compound & system & theory & remark & Hf 4f core-level shift relative to the free HfF$_{4}$ molecule (solid BE from E$_{F}$, molecular BE from E$_{vac}$) [eV] \\
\hline
TiN(001)/a-HfO$_{2}$/TiN(001) (+5.2 O/nm²) & Hf atom (bonded to 5 O at 2.00 to 2.14 Å and 1 F at 2.06 Å; bonded to the added F; 3.1 Å into the amorphous HfO2 from the electrode's outer plane) at interstitial F (2.5 Å into the amorphous HfO2 from the electrode's outer plane) in a stack & r2SCAN ΔSCF & atoms' shifts narrowly missed their lab check; one small model of the interface; the stack has a lower, rebuilt form; includes a wider rearrangement of the stack; atoms move off their sites; the oxide's binding energies are probably too high & -8.90 \\